First-principles data

* orthorhombic Hf2YKO6 (Amm2, orthorhombic): HSE06@PBE computed energy band gap 5.8 eV